Calculated properties

gas-phase reaction Zn(OSiMe3)2 → Zn(OSiMe3) + OSiMe3
functional: a collision-limit estimate on r2SCAN-D4//PBE0-D3(BJ)
remark: not checked against measurements
log10 of an upper bound on the high-pressure rate constant in s⁻¹ (200 °C): -26.0
log10 of an upper bound on the high-pressure rate constant in s⁻¹ (300 °C): -18.1
log10 of an upper bound on the high-pressure rate constant in s⁻¹ (400 °C): -12.5

one Ir atom on a free-standing pristine MoTe2 monolayer with the trigonal prismatic 1H structure, landing site, 63 atoms in the sheet supercell
functional: r2SCAN+rVV10
highest filled level relative to the vacuum (on the atom's side): -4.81 eV
lowest empty level relative to the vacuum (on the atom's side): -4.50 eV

ZnO (P63mc) with Ti on 2.78% of the Zn sites (1.2×10²¹ cm⁻³), periodic array of neutral dopants, at the undoped r2SCAN lattice, no spin-orbit coupling
functional: HSE06 on r2SCAN geometries
remark: not checked against measurements
share of the conduction band edge on Ti: 0.8 %
spin splitting of the conduction band edge (minority minus majority): 0.099 eV

HfF4 bulk phase in C2/c, etch reaction HfF4(s) + 2 HCOOH(g) → HfF2(HCOO)2(g) + 2 HF(g)
functional: rev-vdW-DF2//r2SCAN+rVV10
remark: only r2SCAN+rVV10 has a lab check's verdict
overall reaction energy per atom removed: 2.42 eV

amorphous Si2N2O surface terminated with 1.7 NH2, 3.4 OH and 3.4 NH groups per nm², reaction N-H* + SiHCl3 → N-SiHCl2* + HCl, A = 1.18 nm² per cell
functional: rev-vdW-DF2//r2SCAN+rVV10
remark: not checked against measurements; its edge-sharing tetrahedra may be unusually reactive; one patch of a glass that a learned potential made; the product isn't quite the equation's; the slab has a lower form
reaction energy (from the separated reactants to the separated products): 0.00 eV

amorphous indium gallium zinc oxide with an atomic ratio of In:Ga:Zn = 2:2:1, O atom (bonded to 1 In, 1 Ga and 2 Zn at 1.89 to 2.24 Å), quenched sample no. 3, free of defects
functional: HSE06 on r2SCAN geometries
remark: such values missed their lab check; a learned potential made the glass
quadrupole coupling C_Q of ¹⁷O: -2.70 MHz

amorphous SiO2 with 4.1 F/nm², reaction Si* + F* + SiCl4(g) → SiCl* + SiFCl3(g) at a top Si atom (originally bonded to 3 O and 1 F), surface area of 1.45 nm² per cell
functional: HSE06-D3(BJ)//r2SCAN+rVV10
remark: not checked against measurements; one patch of a glass that a learned potential made
reaction energy of the ligand's uptake: 0.03 eV

polar orthorhombic (Pca21) ZrO2 with Sc on 6.25% of the cation sites and compensating vacancies on 1.56% of the O sites, (111) film at +3% biaxial strain, one quasi-random Zr30Sc2O63 cell, single domain, axis 1 the long one and 3 along the polarization as counted from fluorite
functional: PBEsol
remark: not checked against measurements; the polar phase is strongly distorted
elastic constant C44: 58 GPa
elastic constant C55: 10 GPa
elastic constant C66: 54 GPa

Rh in Fm-3m, randomly placed P atoms on Rh sites, 5.8 per 100 lattice sites
functional: LDA on PBEsol geometries
density of states at the Fermi level: 1.2 states/(eV atom)

gas-phase reaction MgF2 → MgF + F
functional: a collision-limit estimate on r2SCAN-D4//PBE0-D3(BJ)
remark: not checked against measurements
log10 of an upper bound on the high-pressure rate constant in s⁻¹ (200 °C): -45.6
log10 of an upper bound on the high-pressure rate constant in s⁻¹ (300 °C): -34.7
log10 of an upper bound on the high-pressure rate constant in s⁻¹ (400 °C): -27.0

ZnInGaO4 in R3m, #160, N-on-O substitution (NO), ordered structure, O site coordinated by 3 Ga and 1 Zn, neutral charge state, 1 unpaired electron, defect concentration 1×10²⁰ cm⁻³
functional: PBEsol (partly with r2SCAN force constants) + T-matrix and Boltzmann transport
remark: the same calculation in r2SCAN missed its lab check; leaves out scattering by the defect's spin or reorientation; the real, disordered material conducts heat much less well
mean phonon-defect scattering rate from the mass change alone (0.5 THz): 5e-06 ns⁻¹
mean phonon-defect scattering rate from the mass change alone (1 THz): 7.6e-05 ns⁻¹
mean phonon-defect scattering rate from the mass change alone (1.5 THz): 0.00038 ns⁻¹
mean phonon-defect scattering rate from the mass change alone (2 THz): 0.0010 ns⁻¹
mean phonon-defect scattering rate from the mass change alone (3 THz): 0.0035 ns⁻¹
mean phonon-defect scattering rate from the mass change alone (4 THz): 0.014 ns⁻¹

ordered Hf0.5Zr0.5O2 in Pc, #7, Ti-on-Hf substitution (TiHf), polar orthorhombic phase, Hf and Zr in alternate (001) planes, charge +1, spin 1/2, about C1 symmetry, nucleus: O with 1 Ti at 1.89 Å, 1 Zr at 2.25 Å and 1 Hf at 2.52 Å, 2.29 Å from the atom with the most spin
functional: HSE06
remark: a lower, rearranged state exists
isotropic ¹⁷O hyperfine coupling a: -43.3 MHz
axial ¹⁷O hyperfine coupling b (A∥ = a + 2b): -58.2 MHz
quadrupole coupling eQVzz/h of ¹⁷O: -5.58 MHz
field-gradient asymmetry η: 0.54
net spin on the atom (in its Voronoi cell): 0.365 electrons
net s spin on the atom (in its PAW sphere): 0.008 electrons

additional calcium atom in the amorphous AlN matrix, charge state +2, averaged over cells
functional: r²SCAN
remark: a learned potential made the glass
Bader charge of Ca (at the transition state of migration): 1.41 e
net spin moment (at the transition state of migration): 0 μB
distance from Ca to its nearest atom (at the transition state of migration): 2.14 Å
strain energy of the glass (at the transition state of migration): 4.96 eV

polar orthorhombic Hf0.5Zr0.5O2 (space group 29) with cation-site Y at 6.25% and compensating O vacancies on 1.56% of the O sublattice, (001) growth plane, -1% biaxial strain, disorder represented by a single quasi-random Hf15Zr15Y2O63 supercell
functional: PBEsol
remark: not checked against measurements
lattice constant a: 5.201 Å
lattice constant b: 4.999 Å
lattice constant c: 5.119 Å

Si, Sb–N defect pair (Sb_Si–N_i), charge +1, spin 1/2, about Cs symmetry, nucleus: Si with 4 Si at 2.36 to 2.37 Å, 9.54 Å from the atom with the most spin
functional: r2SCAN on HSE06 geometries
remark: sensitive to the k-mesh; the isotropic part lacks core polarization
isotropic ²⁹Si hyperfine coupling a: -11.1 MHz
axial ²⁹Si hyperfine coupling b (A∥ = a + 2b): -1.27 MHz

2H-MoSe2, Ta-on-Mo substitution (TaMo), chemical potentials referenced to the elemental phases
functional: rev-vdW-DF2 with HSE06 band edges
remark: not checked against measurements
formation energy with Fermi level in mid gap: -0.77 eV
most stable charge with Fermi level in mid gap: -1 e

the reaction Ru(CO)2* → Ru(CO)* + CO* on Ru(0001)
functional: harmonic transition-state theory on RPBE//rev-vdW-DF2
log10 of the forward rate constant in s⁻¹ (200 °C): 12.1
log10 of the forward rate constant in s⁻¹ (300 °C): 12.4
log10 of the forward rate constant in s⁻¹ (400 °C): 12.6
log10 of the backward rate constant in s⁻¹ (300 °C, per site at unit coverages): 9.3

adsorbed CH2NC on W(110)
functional: rev-vdW-DF2
net Bader charge on the adsorbate: -1.42 e
work function change on adsorption (one adsorbate per 1.14 nm²): -0.27 eV
highest harmonic wavenumber of the adsorbate: 3048 cm-1

N/Ti-terminated TiN(100) with adsorbed CH3CCH2
functional: rev-vdW-DF2
net Bader charge on the adsorbate: -0.57 e
work function change on adsorption (one adsorbate per 1.07 nm²): 0.50 eV
highest harmonic wavenumber of the adsorbate: 3016 cm-1

4H-SiC, O–vacancy defect pair (OC–VC), 4H polytype, charge +1, spin 1/2, on the hexagonal site of C and the quasi-cubic site of C, about Cs symmetry, nucleus: Si with 2 C at 2.02 to 2.03 Å and 3 Si at 2.35 to 2.63 Å, 2.62 Å from the atom with the most spin
functional: HSE06
remark: the isotropic part lacks core polarization
principal ²⁹Si hyperfine value (smallest in size): 79.3 MHz
principal ²⁹Si hyperfine value (middle in size): 98.6 MHz
principal ²⁹Si hyperfine value (largest in size): 110 MHz

indium-doped wurtzite AlN (8.33% of cation sites), film orientation (0001), +2% biaxial strain, single quasi-random Al44In4N48 supercell, mono-domain
functional: r²SCAN
remark: the same calculation in r2SCAN+rVV10 missed its lab check
piezoelectric constant d33,f of a clamped film (along its normal): 5.58 pm/V

ring opening of adsorbed cyclo[CCCCHCHCH] to CCHCHCHCC* on Ir(211)
functional: harmonic transition-state theory on r2SCAN+rVV10//rev-vdW-DF2
remark: the same calculation in rev-vdW-DF2 missed its lab check on barriers
log10 of the forward rate constant in s⁻¹ (200 °C): 3.5
log10 of the forward rate constant in s⁻¹ (300 °C): 5.1
log10 of the forward rate constant in s⁻¹ (400 °C): 6.3
log10 of the backward rate constant in s⁻¹ (300 °C): 1.3

O-site F dopant in amorphous InGaZnO (In/Ga/Zn = 1/3/6), site: O, original coordination: 2 Ga (1.82, 1.90 Å) + 1 Zn (2.02 Å), Fermi level: CBM, reference states: ½F2 and ½O2
functional: HISS
remark: a learned potential made the glass; not checked against measurements; one site in one model
formation energy (charge +1): -0.51 eV

monoclinic ZrO2, C–H defect pair (C_O–H_i), q = -1, 4-coordinate O site, point group C1
functional: r²SCAN
remark: the structure may be metastable in r2SCAN
bond length C-H (at the defect): 1.100 Å
net spin moment: 0 μB